DFT results

Q: What does r²SCAN give for a neutral missing Au atom in AuAg5In2 (space group Pbam) (32-atom simulation cell)?
A: The mean outward NN displacement Δr around the defect is -0.044 Å and the maximum host-atom displacement is 0.103 Å.